Simulation summary

When heavily magnesium-doped GaN (P63mc, 2.78% of the gallium replaced, 1.2×10²¹ dopant atoms/cm³) (periodic array of neutral dopants, at the undoped r2SCAN lattice, no spin-orbit coupling) is calculated with r2SCAN meta-GGA (remark: not checked against measurements), the Fermi level below the valence band edge is 0.135 eV and the Fermi level below the conduction band edge is 2.496 eV.

We ran rev-vdW-DF2 on RhAl(110) slab with Al/Rh termination carrying adsorbed Al(CH3CH(CH2)CH3)Cl2 (remark: this method missed its lab check on binding energies) and found that its harmonic free energy of adsorption at 10 Pa (200 °C) is -0.66 eV, its harmonic free energy of adsorption at 10 Pa (300 °C) is -0.38 eV and its harmonic free energy of adsorption at 10 Pa (400 °C) is -0.10 eV.

When hydrogen in an interstitial position in orthorhombic MoN [Pnma, orthorhombic] (most stable site, H taken from H2 gas) is calculated with RPBE on rescaled r²SCAN geometries (remark: not checked against measurements; the defect's cell may have distorted, which slightly raises its energy), the solution energy (without zero-point energy) is 2.08 eV and the solution energy (with zero-point energy from r2SCAN) is 2.20 eV.

When the gas-phase dissociation SiEt2⁺ → SiEt + C2H5⁺ is calculated with ωB97M-V//ωB97X-D3(BJ) (remark: not checked against measurements), the dissociation energy at 0 K is 3.49 eV.

We ran r²SCAN with semicore states on an O atom (bonded to 1 Ga and 2 Zn at 1.82 to 2.00 Å) in In-Ga-Zn oxide (amorphous, 2:1:1 metal atomic ratio) (defect-free, quenched sample 1) (remark: such values missed their lab check; a learned potential made the glass) and found that its quadrupole coupling C_Q of ¹⁷O is -4.71 MHz.

When a free-standing (110) film of 2 cation layers cut from tetragonal (P42/nmc) Hf0.5Zr0.5O2 (indexed on a 3.6 × 3.6 × 5.2 Å cell, Hf and Zr in alternate planes, in-plane lattice relaxed, with areas as cut, bare, held to its symmetry) is calculated with HSE06 on r²SCAN+rVV10 geometries (remark: not checked against measurements; the film left that phase as it relaxed, and what it became depends on the search; the k-mesh can miss a band edge), the ionisation energy (mean of both faces) is 8.56 eV, the electron affinity (mean of both faces) is 6.09 eV and the calculated band gap (counting any surface states) is 2.47 eV.

When the reaction [C4H9O3P]* + Ru(tmm)(CO)3 → [C4H9O3P]Ru(tmm)(CO)2* + CO (Ru(tmm)(CO)3 = tricarbonyl(trimethylenemethane)ruthenium) at a full inhibitor layer of butylphosphonic acid (bound by BuPO3H2 → PC4H10O3* + H*; 3.8 per nm²) on clean (001) surface of C54-TiSi2 (1.57 nm² cell) is calculated with rev-vdW-DF2//r²SCAN+rVV10 (remark: not checked against measurements; the slab has a lower form), the transition-state energy (relative to the separated reactants) is 1.59 eV, the activation barrier (from the adsorbed state) is 2.21 eV, the reaction energy (from the separated reactants to the adsorbed products) is 1.41 eV and the reaction energy (from the separated reactants to the separated products) is 1.26 eV.

We ran BEEF-vdW on rescaled rev-vdW-DF2 geometries on Ge-doped Ru(10-10) (one substitutional Ge in the topmost layer) (remark: the same calculation in rev-vdW-DF2 missed its lab check on pure metals) and found that its substitution energy (Ge taken from solid Ge, Ru returned to solid Ru) is -1.69 eV and its segregation energy (from the like site 4.6 Å deep, negative if this site is favored) is -1.95 eV.

When Ta(C2H5)Cl4(a) → TaCl4(a) + C2H5(a) at the Al-terminated Al3Ta(110) surface is calculated with RPBE//rev-vdW-DF2, the activation barrier from the adsorbed reactant is 0.52 eV.

We ran rev-vdW-DF2 on the surface reaction Rh(CH2CHCH2)(CO)2(ads) + O(ads) → Rh(CO)2(ads) + CH2CH(CH2)O(ads) on Rh(211) (remark: a lower path, on which other bonds change too, may exist) and found that its Rh-C distance in the transition state (breaking bond) is 3.04 Å, its C-O distance in the transition state (forming bond) is 1.85 Å, its magnitude of the transition state's imaginary frequency (rigid slab) is 345 cm-1, its net Bader charge on the adsorbate in the transition state is -1.04 e and its zero-point correction to the forward barrier is -0.05 eV.

We ran PBEsol + Landauer transport on the Σ3 (112)[1-10] symmetric tilt grain boundary (coherent twin) in bcc Nb (remark: the same calculation in r2SCAN missed its lab check) and found that its specific resistance is 0.344 fΩ m², its mean electron reflection probability is 39.5 % and its Landauer conductance per area is 1.150 ×10¹⁵ S/m².

When gaseous TaS (name: tantalum monosulfide) is calculated with ωB97M-V//ωB97X-D3(BJ) (remark: not checked against measurements; includes a large, rough spin-orbit shift; a ground state's spin is unsure; spin-contaminated), the adiabatic electron affinity is 1.16 eV.